First-principles data

V₅W₂Cr (I4/mmm), molybdenum incorporated on the chromium sublattice (Mo_Cr), 1 out of 4; HSE06; substitution energy: -1.3 eV
Ti2TaNb8 (C2/m), (110) surface, 8.6 Å film; BEEF-vdW; work function: 4.0 eV
Mg₅LaY₂(1 0 0) slab (I4/mmm), t_film = 5.3 Å; PET-OMAD-S (machine-learned potential); surface energy: 0.8 J/m²
Ti₄CoZn₃ (P4/mmm), neutral cobalt vacancy (VCo), supercell of 32 atoms; r2SCAN (remark: doubtful: a missing or small moment may come from starting with too little spin, or none); density of states within about 0.4 eV of the Fermi level: 0.846 states/eV per atom
CsAcTe₂(112̄0) slab (R3̄m), t_film = 7.2 Å; r2SCAN; electron affinity: 2.4 eV
Ag₄InBi (F4̄3m), lead incorporated on the indium sublattice (PbIn), 1 out of 4; PBEsol (remark: doubtful); substitution energy: -0.2 eV
HfTiInAl (I4/mmm); PBEsol; density of states within about 0.4 eV of the Fermi level: 0.730 states/eV per atom; shear modulus (Hill average): 60.65 GPa; Young's modulus (Hill average): 154.3 GPa; highest zone-centre vibration of the computed cell: 326.9 cm⁻¹; energy of mixing from Ti2InAl and Hf2InAl in the P4/mmm structure: 4.654 meV/atom; Poisson's ratio (Hill average): 0.272
SnB₂O₃F₂ (P31m); HISS; calculated smallest direct gap: 6.491 eV
Hf₆Ga₂N (P3̄m1); rVV10; density of states within about 0.4 eV of the Fermi level: 0.823 states/eV per atom; highest zone-centre vibration of the computed cell: 476.5 cm⁻¹
Mg2Hg4SeS5 (P1); r2SCAN; bulk modulus: 57 GPa
Co₂PtSi₂, film, in (100) orientation,, thickness t ≈ 13 Å (ordered-cell indices), Ir substitution at the outermost Co sites; r2SCAN; density of states within about 0.2 eV of the Fermi level: 0.608 states/eV per atom
Sr3ZnIn (Cmcm); v2-sregTM; calculated band gap: 0.0 eV
SrTa₂O₆(112̄0) slab (P3̄1m), t_film = 10.6 Å; HSE06; calculated smallest direct gap: 5.896 eV; vs lab value: bulk SrTa2O6 (orthorhombic, Pnma): band gap = 4.4 eV
Pd₃S (Cmcm), phosphorus incorporated on the sulfur sublattice (PS), 12.5% P-doped; HSEsol; density of states within about 0.4 eV of the Fermi level: 0.299 states/eV per atom
CoAlGe(1 0 0) slab (P4/nmm), t_film = 11.7 Å; LDA; magnetic moment: 0.0 μB per atom
In₂SeS (P3m1), neutral selenium vacancy (VSe) (site 1 of 3), supercell of 36 atoms; r2SCAN0 (remark: doubtful: the k-mesh, or the interpolation on it, may be too coarse); calculated widest gap near the Fermi level: 1.906 eV; calculated gap between filled and empty levels: 1.906 eV